* MgO (Fm$\bar{3}$m), complex of N at the O position and Ti at the Mg position, charge +2, spin 1/2, about C2v symmetry, nucleus: Ti with 5 O at 1.98 to 2.01 Å and 1 N at 2.00 Å, part of the defect, 2.0 Å from the atom with the most spin: DD-PBE0 on HSE06 geometries (remark: transition-metal guests' couplings missed their lab check) ⁴⁷Ti isotropic hyperfine coupling constant 5.39 MHz, A$_{dip}$(⁴⁷Ti) (A∥ = A$_{iso}$ + 2A_dip) -0.20 MHz
* rutile TiO2 (P42/mnm), Ga on Ti's site next to a vacancy of O, charge +2, spin 1/2, about C1 symmetry, nucleus: Ti with 6 O at 1.87 to 2.14 Å, 2.14 Å from the atom with the most spin: r2SCAN on HSE06 geometries (remark: in a test radical the isotropic part was over 25% off the all-electron value) ⁴⁷Ti isotropic hyperfine coupling constant 4.17 MHz, A$_{dip}$(⁴⁷Ti) (A∥ = A$_{iso}$ + 2A_dip) -0.21 MHz
* β-Ga$_2$O$_3$, complex of Ti at the Ga position and an O interstitial, charge 0, spin 1/2, on the Ga site with 6 O at a mean 2.00 Å, about C1 symmetry, nucleus: Ti with 7 O at 1.92 to 2.22 Å, part of the defect, 1.93 Å from the atom with the most spin: PBEsol on HSE06 geometries (remark: transition-metal guests' couplings missed their lab check; this charge is never the stable one) ⁴⁷Ti isotropic hyperfine coupling constant 4.38 MHz, A$_{dip}$(⁴⁷Ti) (A∥ = A$_{iso}$ + 2A_dip) -0.35 MHz
* 4H-SiC (P6$_3$mc), complex of S at the C position and Ti at the Si position, 4H polytype, charge 0, spin 1, on the quasi-cubic site of C and the quasi-cubic site of Si, about C3v symmetry, nucleus: Ti with 4 C at 2.05 to 2.50 Å and 1 S at 2.31 Å, part of the defect and with the most spin: r2SCAN on HSE06 geometries (remark: transition-metal guests' couplings missed their lab check; much of the isotropic part may be the PAW potential's error; the orbital term is left out, and may be large; in a test radical the isotropic part was over 25% off the all-electron value) ⁴⁷Ti isotropic hyperfine coupling constant 12.5 MHz
* bixbyite In2O3 (Ia-3), Ti on In's site next to Zn on In's site, charge +1, spin 1/2, on the In site with 6 O at a mean 2.19 Å and the In site with 6 O at a mean 2.19 Å, about C1 symmetry, nucleus: Ti with 6 O at 1.88 to 2.16 Å, part of the defect, 5.7 Å from the atom with the most spin: r2SCAN on HSE06 geometries (remark: transition-metal guests' couplings missed their lab check; a lower, rearranged state exists; in a test radical the isotropic part was over 25% off the all-electron value) ⁴⁷Ti isotropic hyperfine coupling constant 0.12 MHz, A$_{dip}$(⁴⁷Ti) (A∥ = A$_{iso}$ + 2A_dip) -0.02 MHz
* monoclinic HfO2 (P21/c), Ca on Hf's site next to Ti on Hf's site, charge -1, spin 1/2, about C1 symmetry, nucleus: Ti with 6 O at 1.84 to 2.16 Å, part of the defect, 2.78 Å from the atom with the most spin: DD-PBE0 on HSE06 geometries (remark: transition-metal guests' couplings missed their lab check; this charge is never the stable one) ⁴⁷Ti isotropic hyperfine coupling constant 2.06 MHz, A$_{dip}$(⁴⁷Ti) (A∥ = A$_{iso}$ + 2A_dip) 0.10 MHz
* β-Si3N4 (P63/m), P on Si's site next to Ti on Si's site, charge 0, spin 1/2, about C1 symmetry, nucleus: Ti with 4 N at 1.91 to 1.98 Å, part of the defect and with the most spin: r2SCAN on HSE06 geometries (remark: transition-metal guests' couplings missed their lab check; much of the isotropic part may be the PAW potential's error; the orbital term is left out, and may be large; in a test radical the isotropic part was over 25% off the all-electron value) ⁴⁷Ti isotropic hyperfine coupling constant 15.4 MHz
* m-ZrO$_2$, complex of C at the O position and Ti at the Zr position, charge +1, spin 1/2, on the O site with 3 Zr at a mean 2.09 Å, about C1 symmetry, nucleus: Ti with 1 C at 1.97 Å and 6 O at 1.98 to 2.28 Å, part of the defect, 1.97 Å from the atom with the most spin: DD-PBE0 on HSE06 geometries (remark: transition-metal guests' couplings missed their lab check; this charge is never the stable one; much of the isotropic part may be the PAW potential's error; the orbital term is left out, and may be large) ⁴⁷Ti isotropic hyperfine coupling constant 2.73 MHz